## Ag4TiTe4 (I-42m)
GAM results
remark: doubtful
mean electronic dielectric constant ε_∞: 8.516
directionally averaged long-wavelength refractive index: 2.918

## BaO2 (Cmcm)
r2SCAN meta-GGA results
mean electronic dielectric constant ε_∞: 2.933
directionally averaged long-wavelength refractive index: 1.712
lab value: BaO2 (I4/mmm): refractive index = 1.85 (at 589 nm, greatest principal value)

## AuScTe₂ (I-42d)
SOGGA results
remark: doubtful
mean electronic dielectric constant ε_∞: 12.28
directionally averaged long-wavelength refractive index: 3.504

## Cd₂SnGeN₄ (I-4), on the lattice of Zn2SnGeN4
AK13 results
mean electronic dielectric constant ε_∞: 5.877
directionally averaged long-wavelength refractive index: 2.424

## AlZn₂SbSO₅ (P1)
GGA-PBEsol results
remark: doubtful
mean electronic dielectric constant ε_∞: 5.479
directionally averaged long-wavelength refractive index: 2.341

## In₄Si₃GeO₁₄ (P1)
GGA-PBEsol results
remark: doubtful: the cell isn't fully relaxed
mean electronic dielectric constant ε_∞: 3.654
directionally averaged long-wavelength refractive index: 1.911

## CaPb2SnTe4 (P4/mmm), -1.2% biaxial strain in the (001) plane
GGA-PBEsol results
remark: doubtful
mean electronic dielectric constant ε_∞: 27.05
directionally averaged long-wavelength refractive index: 5.201

## Mg₄Bi₂AsPO₁₂ (Amm2), at 6 GPa
r2SCAN+D3(BJ) results
mean electronic dielectric constant ε_∞: 3.452
directionally averaged long-wavelength refractive index: 1.858

## InAu₂AsS₄ (P1), at 6 GPa
r2SCAN meta-GGA results
remark: doubtful
mean electronic dielectric constant ε_∞: 11.60
directionally averaged long-wavelength refractive index: 3.406

## CsKZnO₂ (I4mm)
r2SCAN+D3(BJ) results
mean electronic dielectric constant ε_∞: 2.912
directionally averaged long-wavelength refractive index: 1.706
birefringence Δn (n_e − n_o): 0.111

## K3Y2LuTe6 (C2/m)
GGA-PBEsol results
mean electronic dielectric constant ε_∞: 6.944
directionally averaged long-wavelength refractive index: 2.635

## AlGa₃P₂Sb₂ (C2)
GGA-PBEsol results
remark: doubtful
mean electronic dielectric constant ε_∞: 13.27
directionally averaged long-wavelength refractive index: 3.643

## Rb3AuBr2 (Immm)
GGA-PBEsol results
mean electronic dielectric constant ε_∞: 2.962
directionally averaged long-wavelength refractive index: 1.721

## ordered Mg₀.₇₅Cd₀.₂₅Se (Cmmm), on the lattice of Mg3ZnSe4
GGA-PBEsol results
remark: doubtful
mean electronic dielectric constant ε_∞: 7.645
directionally averaged long-wavelength refractive index: 2.765

## N2H8AtCl (F-43m)
r2SCAN meta-GGA results
mean electronic dielectric constant ε_∞: 3.124
directionally averaged long-wavelength refractive index: 1.767
birefringence Δn (n_e − n_o): 0.000

## LiAg₃TiSeS₃ (R3m)
GGA-PBEsol results
mean electronic dielectric constant ε_∞: 6.294
directionally averaged long-wavelength refractive index: 2.509

## Cs2PtH2 (I4/mmm)
r2SCAN meta-GGA results
mean electronic dielectric constant ε_∞: 4.408
directionally averaged long-wavelength refractive index: 2.100

## Al₃GaS₂Te₄ (P1)
GGA-PBEsol results
mean electronic dielectric constant ε_∞: 7.609
directionally averaged long-wavelength refractive index: 2.759

## Rb₂SnBrI₃ (Immm)
HLE16 results
remark: doubtful
mean electronic dielectric constant ε_∞: 3.965
directionally averaged long-wavelength refractive index: 1.991

## LaTeO₃F (P-1)
GGA-PBEsol results
mean electronic dielectric constant ε_∞: 3.334
directionally averaged long-wavelength refractive index: 1.826

## YCuSnSeS₂ (Cc)
r2SCAN meta-GGA results
mean electronic dielectric constant ε_∞: 8.768
directionally averaged long-wavelength refractive index: 2.961

## CaMgAgAlS₄ (I-4)
DFT-LDA results
mean electronic dielectric constant ε_∞: 4.924
directionally averaged long-wavelength refractive index: 2.219
birefringence Δn (n_e − n_o): -0.104

## BaSrI₂Br₂ (Pmn2₁)
r2SCAN meta-GGA results
mean electronic dielectric constant ε_∞: 3.826
directionally averaged long-wavelength refractive index: 1.956

## Ba₂SrH₃O₃Br₃ (R3)
GGA-PBEsol results
mean electronic dielectric constant ε_∞: 3.340
directionally averaged long-wavelength refractive index: 1.828
birefringence Δn (n_e − n_o): -0.055